Calculated properties

According to r2SCAN, an O atom (bonded to 3 Ga at 1.89 to 1.94 Å) in a-InGaZnO₄ (cooling rate 270 K/ps) (defect-free, quenched sample 1) (remark: such values missed their lab check; a learned potential made the glass) has a quadrupole coupling C_Q of ¹⁷O of 4.86 MHz and a field-gradient asymmetry η of 0.49.